| Formula | Case | Theory | Remark | Core-level Rh 3d5/2 binding energy (from the Fermi level, calibrated to one measured line) [eV] | Core-level Rh 3d5/2 binding-energy shift (relative to the substrate's own line) [eV] | Initial-state part of the Rh 3d5/2 shift (relative to the substrate's own line) [eV] | Final-state (screening) part of the Rh 3d5/2 shift (relative to the substrate's own line) [eV] |
|---|---|---|---|---|---|---|---|
| clean (111) surface of rhodium | surface Rh atom (bonded to 9 Rh, and to Si of the adsorbate; 0.1 Å above the adsorbate-free surface's top heavy atom) beside reacted SiHCl3 (split into Cl2Si (on Rh), H (on Rh) and Cl (on Rh)), coverage = 1.01/nm2 | r²SCAN ΔSCF on r²SCAN+rVV10 geometries | its lab check passed, but had no case like this; other products may be lower | 306.97 | -0.25 | -0.52 | 0.27 |